{"compound": "bare Cu₂O (111) substrate", "system": "C atom (in C11H19O2; bonded to 3 H and C; one of 6 alike) of reacted 2,2,6,6-tetramethyl-3,5-heptanedione (enol) (split into C11H19O2 (on Cu) and H (on O)), areal coverage of 0.81 per square nanometer", "method": "HSE06 ΔSCF on r2SCAN+rVV10 geometries", "remark": "not checked against measurements; another termination may be more stable; the surface is metastable, as it has a lower form; includes a rearrangement of the slab; other products may be lower", "core-level C 1s binding-energy shift (relative to C bonded to 3 H and C in gaseous Hthd, a mean over 6 such atoms) [eV]": -0.59}
{"compound": "hexagonal 2H-MoS₂ (P63/mmc) with Mo sites 4.17% occupied by Ru (7.7×10²⁰ dopants/cm³)", "system": "3D bulk layered phase, charge-neutral ordered dopants, undoped r2SCAN+rVV10 cell, mm2 dopant site, no spin-orbit", "method": "HSE06 on r2SCAN+rVV10 geometries", "remark": "not checked against measurements; another form is close in energy, and other methods may prefer it", "doping-induced conduction band edge shift (aligned at the host cores) [eV]": 0.050, "retained spectral weight at the conduction band minimum (CBM) [%]": 74, "atom-projected weight of Ru at the conduction band edge EC [%]": 0.8}
{"compound": "gas-phase dissociative ionization e⁻ + Se(NH2)(NHtBu) → Se(NHtBu) + NH2⁺ + 2 e⁻", "method": "ωB97M-V//ωB97X-D3(BJ)", "remark": "not checked against measurements", "minimum energy thermochemically required for the reaction at 0 K [eV]": 13.32}
{"compound": "SnF4(001)", "system": "reaction Sn* + 4 F* + 3 H2(g) → Sn vacancy + SnH3F(g) + 3 HF(g) at a top Sn atom (originally bonded to 6 F), 1.65 nm² cell", "method": "rev-vdW-DF2//r2SCAN+rVV10", "remark": "r2SCAN+rVV10 missed its lab check on which materials etch", "overall ΔE per removed atom [eV]": 4.23}
{"compound": "monoclinic HfO2(001) between Ti3AlC(001) electrodes", "system": "O atom (bonded to 1 Al at 2.01 Å, 1 Ti at 2.03 Å and 2 Hf at 2.09 to 2.12 Å; 2.4 Å from the defect's centre; 1.5 Å into the monoclinic HfO2(001) from the electrode's outer plane) at interstitial H (1.8 Å into the monoclinic HfO2(001) from the electrode's outer plane) in a stack", "method": "LAK ΔSCF on r2SCAN geometries", "remark": "atoms' shifts narrowly missed their lab check; one small model of the interface; the stack's own moments are left out", "ΔEB(O 1s) relative to the same atom in the defect-free system [eV]": 0.29}
{"compound": "OH/NH-terminated β-Si₃N₄(0001) (6.0 and 6.0 nm⁻², respectively)", "system": "reaction O-H* + InMe3 → O-InMe2* + CH4 (first ligand exchange), A_cell = 1.50 nm²", "method": "HSE06-D3(BJ)//r2SCAN+rVV10", "remark": "one edge is a state of the slab's back", "E_LUMO − E_vac of the slab after reaction, with any gaseous byproduct removed [eV]": -1.51}
{"compound": "InGaZnO₄ in a low-density amorphous state at 5.24 g/cm³", "system": "O atom (neighbours Ga at 1.87 Å (which has 4 O), Ga at 1.88 Å (5 O), In at 2.22 Å (6 O), Zn at 2.37 Å (4 O)), no defects, quench #6, broadening = 1 eV, energy calibrated to expt. ZnO peak", "method": "r2SCAN with a full core hole", "remark": "not checked against measurements; a learned potential made the glass", "O K-edge XANES peak height (absolute cross section, peak 1 of 3) [Mb]": 1.06, "peak absorption cross section at the oxygen K edge (2nd peak out of 3) [Mb]": 0.95, "O K-edge XAS peak height (absolute cross section, 3rd of 3 peaks) [Mb]": 1.21}
{"compound": "homogeneous gas reaction RuOF₄ + SiH₂Cl₂ → Ru(SiH₂ClO)ClF₄ (addition route)", "method": "transition-state theory with Eckart tunneling on PBE0-D3(BJ)//ωB97X-D3(BJ)", "remark": "not checked against measurements; spin-contaminated; part of the path wasn't followed, so the barrier may be higher; needs a change of spin, so may be far slower; may be far slower at low pressure; a path in another spin may be far faster", "base-10 logarithm of the bimolecular rate constant in cm³ molecule⁻¹ s⁻¹ for the singlet path at 100 °C in the high-pressure limit": -32.6, "base-10 logarithm of the bimolecular rate constant in cm³ molecule⁻¹ s⁻¹ for the singlet path at 200 °C in the high-pressure limit": -28.7, "base-10 logarithm of the bimolecular rate constant in cm³ molecule⁻¹ s⁻¹ for the singlet path at 300 °C in the high-pressure limit": -26.2, "base-10 logarithm of the bimolecular rate constant in cm³ molecule⁻¹ s⁻¹ for the singlet path at 400 °C in the high-pressure limit": -24.4}
{"compound": "single interstitial Ag atom in a-Si₄O₅N₂", "system": "charge q = 0, average of all cells", "method": "r2SCAN", "remark": "a learned potential made the glass; charge or spin leaves the guest in some cells", "Ag Bader charge, transition-state configuration of migration [e]": 0.43, "total spin magnetic moment at the top of the migration barrier [μ_B]": 1, "Ag nearest-neighbor distance at the top of the migration barrier [angstrom]": 2.25, "glass strain energy at the top of the migration barrier [eV]": 1.58}
{"compound": "the reaction (MeCp)* → cyclo[C(CH3)CHCCHCH]* + H* on Al-terminated D023-ZrAl3(110)", "method": "harmonic transition-state theory on optB88-vdW//rev-vdW-DF2", "remark": "the same calculation in rev-vdW-DF2 missed its lab check on barriers", "decadic logarithm of the forward rate coefficient in s⁻¹ at 200 °C": 0.2, "decadic logarithm of the forward rate coefficient in s⁻¹ at 300 °C": 2.4, "decadic logarithm of the forward rate coefficient in s⁻¹ at 400 °C": 4.0, "log10 of the backward rate constant in site⁻¹ s⁻¹ at 300 °C and unit coverages": 3.9}
{"compound": "an N vacancy near the interface of SiO2 on the polar faces of Al0.25Ga0.75N", "system": "0.7 Å into the Al0.25Ga0.75N from interface 2, the N face, (000-1), of Al0.25Ga0.75N against SiO2, total charge +1, reaction: among the atoms of the N vacancy + H2, a step that breaks Al-H, Ga-H, Ga-H and Si-H and forms Al-H, Ga-H, Ga-H and Si-H", "method": "HISS", "remark": "one path at one site in one model; a more direct path may be much lower; not checked against measurements", "activation energy of the forward reaction [eV]": 3.04, "ETS − EFS [eV]": 3.04}
{"compound": "rutile SnO2", "space_group": "P42/mnm", "system": "Ni on Sn's site, net spin 0 μB at charge 0 and 1 μB at charge -1, in a metastable form at charge -1", "method": "DD-r2SCAN", "remark": "a lower electronic state was found; from an extrapolated curve; such barriers missed their lab check, and real ones can be far lower", "classical electron-capture energy barrier from the crossing of the configuration-coordinate curves, initial charge 0 [eV]": 0.56}
{"compound": "alpha-quartz silica", "system": "Hf-Zr pair (Hf_Si–Zr_Si), charge -1, spin 1/2, about C1 symmetry, nucleus: O with 1 Si at 1.59 Å and 1 Zr at 1.97 Å, 1.97 Å from the atom with the most spin", "method": "HSE06", "remark": "a lower, rearranged state exists", "integrated p spin density inside the atomic PAW sphere [electrons]": 0.006}
{"compound": "O dangling bond (backed by one Si) with added F near the interface of SiO2 on Si(001) (model 3)", "system": "5.4 Å deep in a-SiO₂, measured from interface 1", "method": "r2SCAN", "remark": "one site in one model; the site was built around H, so may be tight; a lower structure may be missing; the passivant doesn't stay bonded at the defect; the defect moves or rebonds away from this site; not checked against measurements", "E_bind of F (isolated-atom reference, positive = stable against loss of the atom), same charge -1 with and without the atom [eV]": 2.61, "binding energy Eb with respect to a free F atom (EF at the Si VBM, Eb > 0 if bound) [eV]": 2.61, "binding energy relative to an isolated F atom with the Fermi level at Si midgap (positive = bound) [eV]": 2.61, "dissociation energy to release a free F atom with the Fermi level at the CBM of Si (positive if bound) [eV]": 2.61}
{"compound": "the transition state of the gas-phase protolysis Ir(EtCp)(CO)2 + CH3OH → Ir(CH3O)(CO)2 + EtCpH", "system": "singlet path; EtCpH: 1-ethylcyclopentadiene", "method": "ωB97X-D3(BJ)", "abs(ν_imag) [cm-1]": 889, "net Hirshfeld charge on the first reactant moiety [e]": 0.05}
{"compound": "corundum (alumina)", "system": "N-Cu pair (N_O–Cuᵢ), charge +3, spin 3/2, about C1 symmetry, nucleus: O with 4 Al at 1.90 to 2.09 Å and 1 Cu at 1.98 Å, 3.9 Å from the atom with the most spin", "method": "r2SCAN on HSE06 geometries", "CQ(¹⁷O) [MHz]": 2.31, "integrated spin magnetization in the atom's Voronoi volume [electrons]": 0.083}
{"compound": "interstitial In near the interface of amorphous Al2O3 on amorphous InGa3Zn2O8", "system": "5.7 Å into the amorphous InGa3Zn2O8 from interface 2, bonded to 6 O at charge +3, bonded to 1 In + 3 O at charge +1, Fermi level at the VBM of amorphous InGa3Zn2O8, against tetragonal In", "method": "HISS", "remark": "one site in one model; not converged with the cell's size; a hybrid's energy for a metal is a doubtful reference; not checked against measurements", "ΔEf, charge state +3 [eV]": -9.79}
{"compound": "HfC", "space_group": "Fm-3m", "system": "B migration by the interstitial mechanism, at the highest saddle for diffusion in three dimensions, B next to 2 C", "method": "r2SCAN", "remark": "rough, from a coarse k-mesh", "defect relaxation volume [Å^3]": 10.3}
{"compound": "ferroelectric LiNbO3", "space_group": "R3c", "system": "interstitial K", "method": "r2SCAN with HSE06 band edges", "remark": "a lower state may be missing; a further charge may be stable", "minimum stable charge state [e]": 0.00}
{"compound": "otherwise adsorbate-free GaSb(110) surface", "system": "reaction PH2* → PH* + H* (decomposition of an adsorbed fragment; the group's H moves to a surface Sb atom that is three or more bonds from its site, and its P atom bonds to a surface Ga atom that is two bonds from its site) at two bonded surface atoms (Ga-PH2 and Sb-H), in-plane supercell area 1.58 nm²", "method": "r2SCAN+rVV10", "remark": "the surface rearranged as it relaxed", "Bader charge of the reacting Ga atom at the transition state [e]": 0.50, "Bader charge of the reacting Sb atom at the transition state [e]": -0.14, "Bader charge of the reacting P atom at the transition state [e]": -0.02, "Bader charge of the reacting H atom at the transition state [e]": -0.12}
{"compound": "amorphous In-Zn-O with In:Zn = 1:2", "system": "Zn atom (bonded to 4 O; 2.27 Å from the defect) at interstitial H (charge +1; as a hydroxyl; nearest metals Zn at 2.3 Å, Zn at 2.4 Å, Zn at 2.5 Å, In at 2.6 Å and Zn at 2.7 Å)", "method": "HSE06 on r2SCAN geometries", "remark": "such values missed their lab check; a learned potential made the glass; includes a lasting rearrangement of the glass", "⁶⁷Zn quadrupolar coupling constant C_Q [MHz]": 31.0}
{"compound": "wurtzite GaN", "space_group": "P63mc", "system": "Fe on Ga's site next to interstitial N, charge -1, spin 3/2, about Cs symmetry, nucleus: Ga with 4 N at 1.89 to 1.96 Å, 3.19 Å from the atom with the most spin, mean of 2 alike", "method": "DD-PBE0 on HSE06 geometries", "e²qQ/h for ⁶⁹Ga [MHz]": -14.4, "integrated spin magnetization in the atom's Voronoi volume [electrons]": 0.006}
{"compound": "a-InGaZnO (In:Ga:Zn = 1:4:1)", "system": "O atom (neighbours Ga at 1.87 Å (which has 4 O), Ga at 1.90 Å (5 O), Zn at 2.00 Å (4 O)), no defects, quench #4, broadening = 1 eV, energy calibrated to expt. ZnO peak", "method": "r2SCAN with a full core hole", "remark": "such values missed their lab check; a learned potential made the glass", "E_onset (O K-edge, σ = 0.25 Mb) [eV]": 532.73, "spectral centroid Ec of the oxygen K-edge absorption in the range 528 to 548 eV [eV]": 538.63, "energy of the 1st of 3 peaks in the oxygen K-edge X-ray absorption spectrum [eV]": 534.2, "position of the 2nd of 3 oxygen K-edge absorption peaks [eV]": 538.6, "energy of the 3rd of 3 peaks in the O K-edge XAS spectrum [eV]": 545.3}
{"compound": "rutile GeO2 (P42/mnm) with Mo on 4.17% of the Ge sites (1.5×10²¹ cm⁻³)", "system": "periodic array of neutral dopants, at the undoped r2SCAN lattice, no spin-orbit coupling", "method": "LAK on r2SCAN geometries", "remark": "not checked against measurements", "calculated centroid of the lowest majority-spin Mo-d-derived gap state relative to E_VBM [eV]": 0.91, "calculated bottom of the lowest majority-spin Mo d level in the gap (above the valence band edge) [eV]": 0.90, "calculated top of the lowest majority-spin Mo d level in the gap above the valence band edge [eV]": 0.92, "filling of the lowest majority-spin Mo d level in the forbidden gap [%]": 100, "share on Mo of the lowest majority-spin Mo d level in the gap [%]": 79}
{"compound": "gaseous LaH(tBu)2⁺", "system": "doublet, cation of: bis(tert-butyl)hydridolanthanum", "method": "ωB97X-D3(BJ)", "La partial atomic charge (Hirshfeld) [e]": 0.80, "Hirshfeld partial charge on the terminal hydrogen bound to the central lanthanum [e]": -0.25, "least positive Hirshfeld charge on one tert-butyl ligand [e]": 0.02, "most positive Hirshfeld charge on one tert-butyl ligand [e]": 0.43, "Hirshfeld atomic spin population of lanthanum": 0.11, "Hirshfeld spin population of the monatomic H ligand on the central La": 0.01}
{"compound": "3C-silicon carbide", "system": "B-H pair (B_Si–Hᵢ), 3C polytype, charge 0, C3v symmetry, local vibrational mode: the 2nd highest of 2, in a phonon gap", "method": "r2SCAN", "remark": "its lab check passed, but had no case like this", "harmonic frequency [cm-1]": 665, "harmonic vibrational frequency with the defect's ¹¹B replaced by ¹⁰B [cm-1]": 669}
{"compound": "bare TiN(100) slab", "system": "one impact of a neutral 50 eV Ar atom, incident at 55° from the normal, on a line that passes 1.89 Å from N at the top and 1.72 Å from Ti 0.2 Å below the top, slab at 0 K, depths below the host's highest atom, negative above it", "method": "r2SCAN molecular dynamics", "remark": "one trajectory, not a mean", "potential energy change at 0.8 fs [eV]": -0.03, "potential energy change at 5 fs [eV]": -0.04, "potential energy change at 9.2 fs [eV]": -0.04, "potential energy change at 13.4 fs [eV]": 0.04, "potential energy change at 17.6 fs [eV]": 0.47, "potential energy change at 21.8 fs [eV]": 1.64}
{"compound": "perovskite BaZrO3 with 1 Ta for Zr and 1 N for O in 8 formula units", "system": "lowest arrangement found, stress-free, space group P4, pseudocubic axes a ≤ b ≤ c", "method": "r2SCAN+rVV10", "remark": "not checked against measurements; its symmetry isn't settled", "cell length a [angstrom]": 4.177, "b lattice parameter [angstrom]": 4.177, "lattice parameter c [angstrom]": 4.197, "volume per f.u. [Å^3]": 73.24, "average M–X–M angle between connected octahedra [deg]": 178.3}
{"compound": "an extra Co atom in phosphosilicate glass with one P to eight Si", "system": "charge +2, Fermi level at mid-gap, mean over cells' lowest sites", "method": "r2SCAN", "remark": "not checked against measurements; the glass is a bond-switching model", "E_sol (ref. bulk Co) [eV]": 3.01, "solution energy with a gas-phase Co atom as reference [eV]": -1.62}
{"compound": "clean 2×1-reconstructed Si₀.₅Ge₀.₅(001) surface", "system": "band of the bend of SiH bonded to two Ge and Si (mixed with the twist of SiH2 bonded to C and Si; 3 modes per cell) at the reacting site after the step SiH3CH3(g) → SiH2CH3* + H* (at the two atoms of one dimer (bare Si and bare Si)), 2.5 nm² per periodic cell", "method": "rev-vdW-DF2", "remark": "not checked against measurements; the product may have lower forms", "infrared intensity I⊥ (per cell, field perpendicular to the surface plane) [km/mol]": 0.3}
{"compound": "ScAl", "space_group": "Pm-3m", "system": "Ge migration by the vacancy mechanism, starting from Ge on Sc's site and a vacancy of Sc, whose lowest pair has Ge moved to Al's site", "method": "RPBE on r2SCAN geometries", "remark": "the same calculation in r2SCAN missed its lab check; an upper bound", "extrinsic diffusion activation energy (fixed vacancy concentration) [eV]": 0.73}
{"compound": "HZO", "space_group": "No. 7", "system": "Al-Ti pair (Al_Hf–Ti_Hf), polar orthorhombic phase, Hf and Zr in alternate (001) planes, charge -1, atom: Ti with 7 O at 1.88 to 2.60 Å, part of the defect", "method": "PBEsol ΔSCF on r2SCAN geometries", "remark": "such values missed their lab check, which had only other elements", "Ti 2p core-level shift with respect to Ti_Hf in the 0 charge state [eV]": -0.36}